Computed values

Ir-193 Mossbauer data on monoclinic Rb2K2IrO4 in C2/m, no. 12 was studied in r2SCAN meta-GGA, where its electric quadrupole splitting at the iridium nucleus equals 8.40 mm/s, its principal EFG component Vzz at the Ir site equals 54.5 ×10²¹ V/m² and its electric field gradient asymmetry η at the iridium nucleus equals 0.01.